Simulation summary

We ran r2SCAN+rVV10 on C20H13BrO2S (P-1) and found that its mean Bader basin volume (C) is 10.9 Å³, its mean Bader basin volume (H) is 6.4 Å³, its mean Bader basin volume (O) is 16.3 Å³, its mean Bader basin volume (S) is 15.4 Å³ and its mean Bader basin volume (Br) is 35.5 Å³.
We ran r2SCAN+rVV10 on orthorhombic MgSrK2Sb2 (Pmc2_1) and found that its electrons per atom (filled shells, K 3p) is 6.0, its band centre from the valence band top (filled shells, K 3p) is -14.90 eV, its electrons per atom (filled shells, Sb 5s) is 1.8, its band centre from the valence band top (filled shells, Sb 5s) is -8.21 eV, its electrons per atom (filled shells, Sb 5p) is 4.9 and its band centre from the valence band top (filled shells, Sb 5p) is -1.27 eV.